[r2SCAN] Pb3Hg3S4Se2 (P3m1) (remark: without LO-TO splitting): top zone-centre optical mode = 267 cm⁻¹
[PBEsol] WNi₂Au (P4/mmm) (remark: without LO-TO splitting): top zone-centre optical mode = 253 cm⁻¹
[PBEsol] AgIn3P2Se2 (P-4m2) (remark: without LO-TO splitting): top zone-centre optical mode = 317 cm⁻¹
[PBEsol] L12 ZnPt₃ (remark: without LO-TO splitting): top zone-centre optical mode = 199 cm⁻¹